{"compound": "H2O2 adsorbed on a clean amorphous InGaZnO4 surface", "system": "coverage 0.86 per nm², reacted: split into O2H (on Zn) and H (on O), 1 O-H bond opened", "method": "r²SCAN+rVV10", "remark": "not checked against measurements; one small patch, and a learned potential made the glass; other products may be lower", "energy change on reactive adsorption of the gas-phase molecule (negative if exothermic) [eV]": -1.77}
{"compound": "zinc blende Ge0.5Si0.5", "system": "Co(Ge) center, Δμi = 0 for all elements, relative to the elemental phases", "method": "DFT-HSE06", "remark": "a hybrid suits this metal reservoir poorly; not checked against measurements", "defect formation energy E^f for a mid-gap Fermi level [eV]": 1.90, "most stable charge state with the Fermi level at midgap [e]": 0.00, "formation energy E_f of the defect with charge 0 for a Fermi level at the top of the valence band [eV]": 1.90, "formation energy E_f of the defect with charge -1 for a Fermi level at the top of the valence band [eV]": 2.48, "formation energy E_f of the defect with charge -2 for a Fermi level at the top of the valence band [eV]": 3.36}
{"compound": "the gas-phase reaction AlH3 + HF → AlH2F + H2", "method": "transition-state theory on r²SCAN-D4//PBE0-D3(BJ)", "remark": "not checked against measurements; the reactants first form a complex; the barrier from the reactants' complex may be much higher; at the collision or kT/h limit", "log10(k_obs/s⁻¹) under pseudo-first-order conditions, 100 Pa co-reactant, 200 °C": 7.0, "log10(k_obs/s⁻¹) under pseudo-first-order conditions, 100 Pa co-reactant, 300 °C": 7.0, "log10(k_obs/s⁻¹) under pseudo-first-order conditions, 100 Pa co-reactant, 400 °C": 7.0}
{"compound": "vacuum-separated Hf0.5Zr0.5O2 (-111) slab containing 6 cation layers and constructed from the monoclinic structure (space group P21/c)", "system": "Hf and Zr in alternate planes, bare, doped with 1 Sr for Hf and 1 O vacancy per 44 Å² cell, dopants in the second cation layer", "method": "r²SCAN on r²SCAN+rVV10 geometries", "remark": "not checked against measurements; includes a move of the O vacancy to the surface", "dopant solution energy (rocksalt SrO consumed, monoclinic HfO2 formed) [eV per Sr]": 0.901, "change in vacuum-level offset upon doping (face nearer the dopants minus far face) [eV]": -0.62}
{"compound": "gas-phase reaction ZnCl(NEt2) → ZnHCl + EtN=CHMe", "method": "transition-state theory on PBE0-D3(BJ)", "remark": "not checked against measurements", "log10 of the HPL rate constant k∞ in s⁻¹ at 200 °C": -6.1, "log10 of the HPL rate constant k∞ in s⁻¹ at 300 °C": -2.6, "log10 of the HPL rate constant k∞ in s⁻¹ at 400 °C": -0.2}
{"compound": "ZnO (space group P6_3mc) doped with 5.9×10²⁰ cm⁻³ of Sb replacing 1.39% of the Zn atoms", "system": "ordered neutral dopants, r2SCAN lattice parameters of the pristine host, site symmetry 3m, spin-orbit coupling neglected", "method": "TASK on r²SCAN geometries", "remark": "the same calculation in HSE06 missed its lab check; another form is close in energy, and other methods may prefer it", "ΔEBM (pristine host, rigid-band model, equal electron density) [eV]": 0.882, "m*_opt (undoped host, rigid bands, same electron concentration) [m_0]": 0.398, "unscreened plasma frequency ħω_p (rigid-band model of the undoped host, same electron density) [eV]": 1.43}
{"compound": "W in place of one Al atom 4.7 Å below the Al(111) surface", "method": "BEEF-vdW on rescaled rev-vdW-DF2 geometries", "remark": "the same calculation in rev-vdW-DF2 missed its lab check on pure metals", "ΔE_sub (W from W(s), Al to Al(s)) [eV]": -0.42}
{"compound": "Si3Ge (P-4m2) doped with gallium to 7.5×10²⁰ cm⁻³ (2.08% of the silicon sites)", "system": "ordered alloy, periodic array of neutral dopants, site beside 2 Si and 2 Ge, at the undoped r2SCAN lattice, site symmetry mm2, no spin-orbit coupling", "method": "HSE06 on r²SCAN geometries", "remark": "this method missed its lab check; another form is close in energy, and other methods may prefer it", "m*h,opt [m_0]": 0.345, "bare free-carrier plasmon energy [eV]": 1.73}
{"compound": "*CHCHCHC → *CCHCHC + *H over Rh(211)", "method": "r²SCAN+rVV10//rev-vdW-DF2", "remark": "not checked against measurements; the slab's lower magnetic state isn't used", "reaction energy relative to isolated adsorbed species, without coadsorbate interactions [eV]": -0.21}
{"compound": "surface dissociation step CH3CHCH* + * → CH3CHC* + H* on Al/Co-terminated CoAl(110)", "method": "harmonic transition-state theory on optB88-vdW//rev-vdW-DF2", "remark": "the same calculation in rev-vdW-DF2 missed its lab check on barriers", "decadic logarithm of the forward rate coefficient in s⁻¹ at 200 °C": 10.9, "decadic logarithm of the forward rate coefficient in s⁻¹ at 300 °C": 11.5, "decadic logarithm of the forward rate coefficient in s⁻¹ at 400 °C": 11.8, "log10 of the backward rate constant in site⁻¹ s⁻¹ at 300 °C and unit coverages": 6.2}
{"compound": "Ti(cyclo[CCHCHCHCH])Cl3 adsorbed on Al-terminated Al3Ti(110)", "method": "rev-vdW-DF2", "maximum Ti–Cl bond distance in the adsorbate [Å]": 2.53}
{"compound": "(30-32)[1-210] symmetric tilt grain boundary in hcp Os", "method": "DFT-PBEsol", "remark": "not checked against measurements", "work of separation, W_sep [J/m^2]": 6.00}
{"compound": "monoclinic (P21/c) Hf0.5Zr0.5O2 with La on 6.25% of the cation sites and compensating vacancies on 1.56% of the O sites", "system": "clamped to the polar phase's (001) plane at 0% biaxial strain, in its own lowest orientation, one quasi-random Hf15Zr15La2O63 cell", "method": "DFT-r2SCAN", "remark": "not checked against measurements", "ΔE relative to the polar Pca2_1 film [meV per formula unit]": -20.3}
{"compound": "wurtzite AlN doped with 8.33% B on the cation sites", "system": "(0001) film, equibiaxial strain +2%, one SQS realization, cell contents Al44B4N48", "method": "r²SCAN+rVV10", "remark": "this method missed its lab check", "electromechanical coupling coefficient k_t² [%]": 10.6}
{"compound": "α-cristobalite SiO2(101) surface with 4.9 single silanols/nm²", "system": "etch step (*O)Si(CH3)3 + HF(g) + NH3(g) → *OH + NH3(g) + SiF(CH3)3(g) (HF breaking the last Si-O back bond, with NH3 as the proton's relay), cell area 1.63 nm²", "method": "r²SCAN+rVV10", "remark": "other bonds change too; the saddle covers only a later part of the step; so low a frequency is only rough", "lower bound on the imaginary frequency of the transition state [cm-1]": 104}
{"compound": "an isolated pair of neutral Si and Ru atoms", "system": "lowest electronic state found, spin-unrestricted", "method": "scalar-relativistic r²SCAN", "difference between the numbers of majority- and minority-spin electrons at 0.5 Å": 2, "difference between the numbers of majority- and minority-spin electrons at 0.6 Å": 2, "difference between the numbers of majority- and minority-spin electrons at 0.7 Å": 2, "difference between the numbers of majority- and minority-spin electrons at 0.8 Å": 2, "difference between the numbers of majority- and minority-spin electrons at 0.9 Å": 2, "difference between the numbers of majority- and minority-spin electrons at 1 Å": 0.00}
{"compound": "the aqueous cleavage of the Si-N bond of Si(CH3)(NH2)2-NHSiH3 (a cluster model of SiCN) by H3PO4", "system": "3 further explicit waters, etchant at 1 mol/L, an alternative to the lowest path found, associative path", "method": "LC-ωPBE-D3(BJ)/SMD//B3LYP-D4", "remark": "this method missed its lab check; ωB97M-V's Si-N barriers are far below those from measured etch rates", "ΔG‡ at 25 °C (maximum rise in G from the reactants or any prior minimum) [kJ mol⁻¹]": 66.0}
{"compound": "Cl at the Σ7 symmetric tilt grain boundary of bcc Mo with boundary plane (321) and tilt axis [-111]", "system": "solute coverage of one atom per 0.93 nm²", "method": "RPBE", "remark": "only its sign in r2SCAN was checked against measurements", "Rice-Wang embrittlement energy per solute atom, signed negative for embrittlers and positive for cohesion enhancers, solute at its lowest-energy site on either fracture surface [eV]": -4.49}
{"compound": "oxidation of the Ge–Ge bond in the Ge model cluster GeH2(OH)-GeH3 by aqueous H2O2", "system": "stepwise oxidation mechanism, 3 additional explicit waters, etchant concentration 1 mol/L", "method": "ωB97M-V/SMD//B3LYP-D4", "remark": "this method missed its lab check", "G_rel of the reactant complex (RC) at 25 °C, with the infinitely separated reactants set to zero [kJ mol⁻¹]": 20.9, "Gibbs energy of the addition intermediate at 25 °C measured from the isolated reactants [kJ mol⁻¹]": 97.4, "free energy of the second transition state (formation of the Ge-O bond with cleavage of the Ge-Ge and O-O bonds) with respect to the isolated reactants at 25 °C [kJ mol⁻¹]": 148.3, "Gibbs free energy change from the separated reactants to the product complex at 25 °C [kJ mol⁻¹]": -353.6}
{"compound": "one Rh atom on free-standing monolayer 1H-MoS2 with one S vacancy in the upper face", "method": "r²SCAN+rVV10", "remark": "this method missed its lab check", "E_ads at the most favorable site, referenced to the isolated atom, positive for binding [eV]": 4.72, "energy at the top of the pass-through barrier, relative to the atom far from the sheet [eV]": 0.23, "energy at the most stable site relative to bulk Rh [eV]": 1.06, "formation energy of the pass-through transition state, referenced to bulk Rh [eV]": 6.01, "ΔE at the most stable site, relative to an adatom on the defect-free sheet [eV]": -1.74, "saddle-point energy for permeation through the sheet, relative to an adatom on the pristine sheet [eV]": 3.21}
{"compound": "amorphous Si3N4 with 4.3 NH2 and 4.3 NH per nm²", "system": "reaction N-H* + HfCpCl3 → N-Hf(C5H5)Cl2* + HCl (HfCpCl3 = trichloro(cyclopentadienyl)hafnium) at a full inhibitor layer of acetylacetone (enol) (bound by Hacac + NH2* → C5H7O2* + NH3; 3.4 per nm²), less one molecule per cell,, 1.16 nm² cell", "method": "optB88-vdW//r²SCAN+rVV10", "remark": "not checked against measurements; its edge-sharing tetrahedra may be unusually reactive; one patch of a glass that a learned potential made; the separated products may be too high; the slab has a lower form", "overall reaction energy, separated reactants to separated products [eV]": 1.20}
{"compound": "SrTiO3 in the perovskite structure with 4 La and 4 Sc substituting for Sr and Ti, respectively, per 8 f.u.", "system": "SQS, no configurational averaging, zero stress, space group: P1", "method": "DD-PBE0 on r²SCAN+rVV10 geometries", "remark": "not checked against measurements", "theoretical band gap Eg [eV]": 4.23}
{"compound": "one He atom on free-standing pristine monolayer 1T-HfS2", "method": "HSE06-D3(BJ) on r²SCAN+rVV10 geometries", "remark": "r2SCAN+rVV10 missed its lab check on the few such cases measured", "physisorption energy E_phys (negative if exothermic) [eV]": -0.022}
{"compound": "a Ga dangling bond (backed by three N) with added O near the interface of SiO2 on the polar faces of GaN", "system": "0.6 Å into the GaN from interface 1, the Ga face, (0001), of GaN against SiO2", "method": "DFT-r2SCAN", "remark": "one site in one model; the site was built around H, so may be tight; a lower structure may be missing; the passivant also bonds to other atoms; not checked against measurements", "E_bind of O (isolated-atom reference, positive = stable against loss of the atom), same charge 0 with and without the atom [eV]": 4.40, "E_bind of O (isolated-atom reference, positive = stable against loss of the atom), same charge -1 with and without the atom [eV]": 6.86, "energy gain on capture of a neutral O atom from vacuum (Fermi level at the centre of the GaN gap, positive if exothermic) [eV]": 4.09, "O binding energy Eb (free-atom reference, positive if bound, EF at the GaN CBM) [eV]": 6.32}
{"compound": "an O vacancy near the interface of amorphous HfO2 on amorphous Al2O3", "system": "0.3 Å into the amorphous Al2O3 from interface 2, at a site bonded to 1 Al + 2 Hf", "method": "DFT-HSE06", "remark": "one site in one model; shallow levels aren't counted; the defect moves or rebonds away from this site; a lower structure may be missing", "preferred charge state for a Fermi level at the valence band top of amorphous HfO2 [e]": 2, "q(EF = E_CBM), a-HfO2 [e]": 0.00}
{"compound": "a vacancy of S in free-standing monolayer SnS (puckered)", "method": "rev-vdW-DF2", "stable charge state at midgap Fermi level [e]": 0.00}
{"compound": "Hf-O bond scission by aqueous HF2⁻ in HfF3-OSi(OH)3 (a model cluster for Hf silicate)", "system": "1 M etchant, 3 more waters treated explicitly, bond from the metal to the incoming group forms first", "method": "ωB97M-V/C-PCM//B3LYP-D4", "remark": "this method missed its lab check; the metal has fewer neighbors than in many solids, so may react far more easily than its film; the metal may hold too few waters; ωB97M-V's barriers on metals are below measured ones; forms with a further bridge, which can be much lower, were left out", "ΔG‡ at 25 °C (maximum rise in G from the reactants or any prior minimum) [kJ mol⁻¹]": 47.3, "log10 of the pseudo-first-order Eyring rate constant per bond in s⁻¹ at 25 °C and 1 mol/L etchant": 4.5}
{"compound": "amorphous indium gallium zinc oxide with an atomic ratio of In:Ga:Zn = 4:2:3", "system": "O atom (bonded to 2 In and 1 Ga; 3.65 Å from the defect) at interstitial H (charge -1; as a hydroxyl; nearest metals Ga at 2.2 Å, Zn at 2.2 Å, Ga at 2.5 Å, Zn at 2.6 Å and In at 3.1 Å)", "method": "HSE06 on r²SCAN geometries", "remark": "such values missed their lab check; a learned potential made the glass; metals trap two of the electrons, and in HSE06 such forms are almost never as stable as charge +1; includes a lasting rearrangement of the glass", "¹⁷O C_Q [MHz]": 3.79}
{"compound": "SiHCl3 + SiH2I2 → SiHCl2I + SiH2ClI (gas-phase ligand exchange)", "method": "PBE0-D3(BJ)//ωB97X-D3(BJ)", "remark": "not checked against measurements", "singlet TS enthalpy relative to isolated reactants (T = 298 K) [kJ mol⁻¹]": 147.3}
{"compound": "bare RuAl(110)", "system": "Ga atom (bonded to 3 C, and to 2 Ru and Al of the surface) of intact adsorbed GaMe3, coverage 1.00 per nm²", "method": "r²SCAN ΔSCF on r²SCAN+rVV10 geometries", "remark": "its lab check passed, but had no case like this; its calibration, in a metal, may not carry over; at best metastable, as a reacted form is lower", "gallium 2p3/2 electron binding energy below the Fermi level after calibration against a single experimental peak [eV]": 1116.17}
{"compound": "wurtzite Al0.75Sc0.25N doped with 16.7% Y on the cation sites", "system": "(0001) film, equibiaxial strain -1%, one SQS realization, cell contents Al28Sc12Y8N48", "method": "DFT-r2SCAN", "remark": "not checked against measurements", "lattice parameter a [Å]": 3.321, "lattice parameter c [Å]": 5.143}
{"compound": "amorphous indium gallium zinc oxide with an atomic ratio of In:Ga:Zn = 1:1:2", "system": "In atom (neighbours O at 2.09, 2.12, 2.14 and 2.20 Å; H at 1.85 Å; nearest metal Zn at 2.97 Å; 1.85 Å from the defect) at an O vacancy holding one H (charge +1; as H on metal; the missing O was bonded to 1 In, 1 Ga and 2 Zn; nearest metals Zn at 1.6 Å, In at 2.0 Å, Ga at 2.5 Å, Zn at 3.1 Å and Zn at 3.3 Å)", "method": "DFT-r2SCAN", "remark": "such values missed their lab check, which had only other elements; a learned potential made the glass; includes a lasting rearrangement of the glass", "¹¹⁵In NQCC (C_Q) [MHz]": 147, "quadrupole asymmetry parameter η": 0.58}